First-principles data

crystal  case  method  p-orbital spin population in the atom's PAW sphere [electrons]
m-hafnia  point defect Pb_Hf, charge +1, spin 1/2, about C1 symmetry, nucleus: O with 2 Hf at 2.14 to 2.17 Å and 1 Pb at 2.35 Å, with the most spin  HSE06  0.642